hybrid DFT (HSE06) predicts that SnZnCu2S4(101) (#121) (terminated by half a layer of Zn, with S beneath, from the bulk band edges) has an E_vac − E_CBM of 4.5 eV.
r2SCAN+U gives the (010) surface of Ca2CoSbO6 (P21/c) (ending in 2 O over Ca, from the bulk band edges) an E_vac − E_CBM of 5.1 eV.
DFT (r2SCAN) predicts that the (010) surface of AuV2S4 (Imm2) (ending in 2 S over 2 V, from the bulk band edges) has an E_vac − E_CBM of 5.8 eV.
DFT (r2SCAN) gives MgGeF6(0001) (#148) (terminated by half a layer of Mg, with 3 F beneath, from the bulk band edges) an E_vac − E_CBM of 4.4 eV.
DFT (r2SCAN) predicts that defect chalcopyrite Al2ZnSe4(110) (terminated by half a layer of AlSe2, with ZnAlSe2 beneath, from the bulk band edges) has an E_vac − E_CBM of 4.1 eV.
hybrid DFT (HSE06) gives C2H6K3O8P(010) (#2) (O-terminated, with K beneath, from the bulk band edges) an E_vac − E_CBM of 0.6 eV.
hybrid DFT (HSE06) predicts that the (11-20) surface of InCrF6 (R-3) (ending in F over F and F, from the bulk band edges) has an E_vac − E_CBM of 5.2 eV.
r2SCAN+rVV10 gives SnMgCu2Te4(001) (#82) (terminated by half a layer of CuSn, with 2 Te beneath, from the bulk band edges) an E_vac − E_CBM of 4.9 eV.
hybrid DFT (HSE06) gives the (101) surface of Ag2CuAsS4 (I-4) (ending in half a plane of Ag over S and Cu, from the bulk band edges) an E_vac − E_CBM of 4.5 eV.
hybrid DFT (HSE06) predicts that the (10-10) surface of LaSeF (P63/mmc) (ending in F (out of LaF) over La (out of LaF) and 2 Se, from the bulk band edges) has an E_vac − E_CBM of 2.9 eV.
hybrid DFT (HSE06) gives InLaF6(210) (#225) (F-terminated, with F, F, LaInF2 and F beneath, from the bulk band edges) an E_vac − E_CBM of 3.7 eV.
r2SCAN+rVV10 gives the (100) surface of Rb2MoS4 (Pnma) (ending in RbS2 over S, half a plane of Mo and Rb, from the bulk band edges) an E_vac − E_CBM of 4.1 eV.
DFT (r2SCAN) predicts that the (001) surface of SbO(AsO4) (P212121) (ending in 2 O over Sb, from the bulk band edges) has an E_vac − E_CBM of 7.0 eV.
hybrid DFT (HSE06) predicts that the (10-116) surface of Zn4Se3S (R3m) (ending in Zn4Se3S over Zn4Se3S, from the bulk band edges) has an E_vac − E_CBM of 3.8 eV.
hybrid DFT (HSE06) gives the (100) surface of Na2S2O7 (P-1) (ending in O over NaO, from the bulk band edges) an E_vac − E_CBM of 1.0 eV.
hybrid DFT (HSE06) predicts that Ag2B2SeS3(30-1) (#5) (S-terminated, with Ag2B2SeS beneath, from the bulk band edges) has an E_vac − E_CBM of 3.3 eV.